MACE-MPA-0 (machine-learned potential) run on TaCu2 in I4/mmm finished: volume = 14.1 Å³/atom
GGA-PBEsol run on ScHfIrCo in F-43m finished: lowest optical phonon at the zone centre (negative if imaginary) = 146.1 cm⁻¹
r2SCAN+D3(BJ) run on triclinic C26H10N4 in P-1, at 4 GPa finished: lattice constant a = 3.516 Å, lattice constant b = 8.891 Å, lattice constant c = 11.48 Å, density = 1.754 g/cm³, mean distance to the nearest neighbour = 1.188 Å, shortest distance from C to its first shell of neighbours = 1.078 Å
LDA run on cubic K2TaAlO6 in Fm-3m, -4.5% uniaxial strain along [001], other dimensions held finished: density of states within about 0.2 eV of the Fermi level = 0.585 states/eV per atom